Calculated properties

detailed balance with unit sticking on RPBE//rev-vdW-DF2 predicts that Ir(211) with adsorbed CF3C(O)CCOH (remark: the same calculation in rev-vdW-DF2 missed its lab check on binding energies) has a log10 of the rate constant for desorption in s⁻¹ at 200 °C of -8.0, a log10 of the rate constant for desorption in s⁻¹ at 300 °C of -3.1 and a log10 of the rate constant for desorption in s⁻¹ at 400 °C of 0.3.

DFT-r2SCAN predicts that B at the coherent interface of Rh(111) with Ru(0001) (one solute atom per 0.75 nm², matched at 1:1 surface cells, rotated by 0°, Ru strained by -0.6% and -0.6%) (remark: this method missed its lab check; an idealized interface, with no sites tried inside the Ru; the host has moments that may be an artifact; the conductor would break within itself first) has a solute-induced change in the work of separation per solute atom in the Rice-Wang model, solute on the Rh side after fracture (negative = embrittling) of -0.25 eV and a ΔW_sep (solute on the Rh fracture surface) of -0.05 J/m^2.

r2SCAN-D4/SMD//B3LYP-D4 predicts that H2O2-mediated Ga–O bond scission in the Ga2O3 model cluster GaF2(H2O)-OGa(OH)2(H2O) in water without cleavage of the etchant's O–O bond (3 further explicit waters, etchant at 1 mol/L, a path on which the metal first binds the new group) (remark: this method missed its lab check; includes the metal's uptake of water; the metal may hold too few waters; forms with a further bridge, which can be much lower, were left out) has a ΔG of the reactant complex vs. separated reactants (25 °C) of -28.6 kJ/mol, a Gibbs free energy change at 25 °C from the separated reactants to transition state 1 (Ga-O bond-forming step) of -14.2 kJ/mol, a ΔG of the intermediate vs. separated reactants (bond intact, new ligand other than H2O on the metal, 25 °C) of -26.6 kJ/mol, a Gibbs energy at 25 °C of the second transition state, where the gallium–oxygen bond breaks, referenced to infinitely separated reactants of 13.4 kJ/mol and a ΔGPC relative to isolated reactants (T = 25 °C) of 4.4 kJ/mol.

r2SCAN+rVV10 gives W(110)-supported Fe4 cluster (unreacted with the surface) (remark: this method missed its lab check) an energy of the heaped or upright form less the flat-lying form of 1.86 eV.

r2SCAN molecular dynamics gives the Si knock-on in Si (space group Fd-3m) (bonded to 4 Si, 144-atom cell at 0 K, kicked along [0.33 0.32 1], 30° from pointing at a bonded neighbour, on a line that passes 1.2 Å from the Si atom 2.0 Å ahead) a maximum excursion d_max of the primary knock-on atom (PKA) following a recoil of 22.6 eV of 4.87 angstrom and a maximum excursion d_max of the primary knock-on atom (PKA) following a recoil of 24.8 eV of 5.89 angstrom.

rev-vdW-DF2//r2SCAN+rVV10 gives atomic Cl adsorbed on bare β-Si3N4(0001) (coverage 0.67 per nm²) (remark: not checked against measurements; the surface is metastable, as it has a lower form) an adsorbate binding energy Eb (more negative = stronger binding) of -3.21 eV and an E(adsorbate/surface) − E(surface) − ½E(Cl2) of -1.80 eV.

ωB97X-D3(BJ) gives gaseous Mo(NtBu)H⁺ (triplet, cation of: (tert-butylimido)hydridomolybdenum) a zero-point energy EZP of 3.628 eV.

detailed balance with unit sticking on r2SCAN+rVV10//rev-vdW-DF2 predicts that CH3F/TiN(100) with mixed N/Ti termination (remark: the same calculation in rev-vdW-DF2 missed its lab check on binding energies) has a log10 of the rate constant for desorption in s⁻¹ at 200 °C of 10.3, a log10 of the rate constant for desorption in s⁻¹ at 300 °C of 11.0 and a log10 of the rate constant for desorption in s⁻¹ at 400 °C of 11.5.

ωB97M-V/SMD//B3LYP-D4 with 12 explicit outer waters plus a DLPNO-CCSD(T) correction found without them predicts that the aqueous equilibrium C6H20N4²⁺ ⇌ C6H19N4⁺ + H⁺ (ligand, in any protonation state: triethylenetetramine) (remark: the method's mean absolute error on like measurements is 1.0 log units) has a pKa value at 25 °C of 7.6.

rev-vdW-DF2//r2SCAN+rVV10 gives AlN(10-10), with one OH on each top Al and one H on each top N, after adsorbing 8.6 HCl per nm² (0.93 nm² cell) (remark: a rebuilt layer, which a real surface needn't reach; the starting surface has a lower form) a shift of the vacuum level from the unmodified surface, relative to the potential deep in the slab of 1.46 eV.

HSE06 on r2SCAN geometries gives an O atom (bonded to 1 In, 1 Ga and 3 Zn; 3.37 Å from the defect) at an O vacancy (charge 0; the missing O was bonded to 1 In and 2 Ga; nearest metals Ga at 1.2 Å, In at 1.9 Å, Ga at 2.1 Å, Ga at 3.3 Å and Zn at 3.4 Å) in amorphous In-Ga-Zn oxide (In:Ga:Zn = 2:1:2) (remark: such values missed their lab check; a learned potential made the glass; it may ionize in a larger cell) a nuclear quadrupole coupling constant C_Q of ¹⁷O of -1.19 MHz.

DFT-HSE06 gives V_O near the interface of orthorhombic Hf0.5Zr0.5O2 with its (100) face on amorphous SiO2 (0.7 Å into the orthorhombic Hf0.5Zr0.5O2 from interface 1) (remark: one site in one model; this method missed its lab check) an Et − EV (+2/+1, o-Hf0.5Zr0.5O2) of 4.43 eV and an Et − EV (+1/0, o-Hf0.5Zr0.5O2) of 4.88 eV.

HSE06 on r2SCAN+rVV10 geometries gives the 180° domain wall on (10-10) in wurtzite Al0.574Zn0.213Ti0.213N (the zigzag inversion boundary IDB*, one random arrangement of 216 sites) (remark: not checked against measurements; the path didn't fully converge) an average barrier to domain-wall displacement by one step with the wall constrained to stay planar of 326 mJ/m².

PBE0-D3(BJ) gives the gas-phase reaction Al(CH3)BrCl → Al(CH3)Cl + Br (remark: not checked against measurements) a reaction enthalpy at 298 K of 416.1 kJ/mol and a ΔS_rxn (298 K, 1 bar) of 128 J/(mol K).

PBE0-D3(BJ)//ωB97X-D3(BJ) predicts that the gas-phase dissociation MoS → Mo + S (remark: not checked against measurements) has a dissociation energy at 0 K of 3.68 eV.

HSE06 on r2SCAN geometries predicts that an O atom (bonded to 2 In and 1 Ga; 2.80 Å from the defect) at an O vacancy holding one H (charge -1; as H on metal; the missing O was bonded to 1 In, 1 Ga and 1 Zn; nearest metals Zn at 1.6 Å, Ga at 2.1 Å, In at 2.7 Å, In at 3.6 Å and In at 3.7 Å) in amorphous InGaZnO4 with a low mass density of 5.24 g cm⁻³ (remark: such values missed their lab check; a learned potential made the glass; metals trap two of the electrons, and in HSE06 such forms are almost never as stable as charge +1; includes a lasting rearrangement of the glass) has a nuclear quadrupole coupling constant C_Q of ¹⁷O of 5.62 MHz.

DFT-r2SCAN gives polar orthorhombic (Pca21) ZrO2 with Al on 6.25% of the cation sites and compensating vacancies on 1.56% of the O sites ((111) film at -1% biaxial strain, one quasi-random Zr30Al2O63 cell, single domain, axis 1 the long one and 3 along the polarization as counted from fluorite) (remark: not checked against measurements; the polar phase is strongly distorted) a piezoelectric tensor component e31 of -0.49 C m⁻², a piezoelectric tensor component e32 of -2.33 C m⁻², a piezoelectric tensor component e15 of 0.06 C m⁻² and a piezoelectric tensor component e24 of 1.09 C m⁻².

DFT-r2SCAN gives N(O) in corundum-type Ga2O3 (remark: this charge state isn't settled) a QTAIM charge of the N atom with the defect in the +5 charge state of 0.54 e, a QTAIM charge of the N atom with the defect in the 0 charge state of -1.25 e and a QTAIM charge of the N atom with the defect in the -1 charge state of -1.66 e.

HSE06-D3//r2SCAN+rVV10 gives SiCl2 adsorbed on amorphous Al2O3 with 7.2 OH per nm² (coverage 0.90 per nm², reacted: SiOHCl2 (with OH from the surface, on Al)) (remark: not checked against measurements; one small patch, and a learned potential made the glass; the surface is metastable, as it has a lower form; other products may be lower) an E_ads for reactive adsorption from the gas phase (negative if exothermic) of -2.14 eV.

DFT-r2SCAN predicts that Cr solute diffusion along the fcc-Au Σ7 (321)/[-111] symmetric tilt GB (remark: this method missed its lab check; may depend on the cell's width) has a total activation energy for diffusion along [1-45] of 0.93 eV, a minimum activation energy over directions, referenced to bulk diffusion of -0.40 eV and a segregation-corrected activation energy difference, Qgb + E_seg − Q_bulk (easiest direction) of -0.40 eV.

r2SCAN ΔSCF on r2SCAN+rVV10 geometries gives a Cl atom (bonded to Si of the surface) of reacted SiCl4 (split into Cl3Si (on O) and Cl (on Si)) on surface of dried amorphous SiO2, with exposed Si atoms under strain and 1.4 free OH per square nanometre (coverage 0.69 per nm²) (remark: its lab check passed, but had no case like this; one small patch, and a learned potential made the glass; the surface is metastable, as it has a lower form; other products may be lower) a Cl 2p3/2 binding energy (referenced to the vacuum level of the adsorbate-free surface, calibrated to one measured line) of 205.98 eV.

r2SCAN ΔSCF on HSE06 geometries gives an O atom (bonded to 3 Zn at 1.90 to 2.03 Å and 1 Hf at 2.42 Å; 2.6 Å from the defect's centre; 1.2 Å into the amorphous InGaZn4O7 from the interface) at an O vacancy with added NH (charge 0; 1.2 Å into the amorphous InGaZn4O7 from the interface) in a stack of amorphous HfO2 on an amorphous InGaZn4O7 substrate (remark: atoms' shifts narrowly missed their lab check; one small model of the interface) a defect-induced shift in the O 1s binding energy of the same atom of -0.05 eV.

DFT-r2SCAN gives an In atom (bonded to 6 O; 3.11 Å from the defect) at interstitial H (charge +1; as a hydroxyl; nearest metals In at 2.5 Å, In at 2.6 Å, In at 2.7 Å, In at 2.9 Å and In at 3.1 Å) in amorphous 10:1:1 indium-gallium-zinc oxide (remark: such values missed their lab check, which had only other elements; a learned potential made the glass; includes a lasting rearrangement of the glass) a ¹¹⁵In quadrupolar coupling constant C_Q of -211 MHz and an electric field gradient asymmetry parameter of 0.67.

ωB97M-V/SMD//B3LYP-D4 gives the reaction Ge(GeH3)(OH)2-GeH3 + OH⁻ (Ge-Ge cleavage, aqueous, Ge cluster model) (3 further explicit waters, etchant at 1 mol/L, associative path) (remark: this method missed its lab check; ωB97M-V's barriers for Ge and SiGe are far above those from measured etch rates) a ΔE‡_elec(gas) contribution to ΔG‡ (25 °C) of -84.1 kJ/mol, an implicit solvation contribution to the free energy barrier at 25 °C of 97.7 kJ/mol, a vibrational zero-point term in the activation Gibbs energy at T = 25 °C of 1.7 kJ/mol, a thermal enthalpy term in the activation free energy at 25 °C of -4.0 kJ/mol and an entropic contribution (−TΔS‡) to the Gibbs free energy of activation at 25 °C of 63.3 kJ/mol.